Q: What does PBEsol give for a neutral vacancy on the zinc sublattice (site 2 of 7) in HgZn7SeTe7 (Pm) (32-atom cell)?
A: The calculated largest eigenvalue gap in the neighborhood of the Fermi level is 0.710 eV and the calculated energy separation between the highest filled and lowest empty states is 0.000 eV.

Task: estimate the HISS result for a neutral vacancy on the lithium sublattice (site 5 of 5) in Li3VF6 (C2/c) (60-atom cell) (remark: doubtful).
Answer: calculated largest eigenvalue gap in the neighborhood of the Fermi level 1.178 eV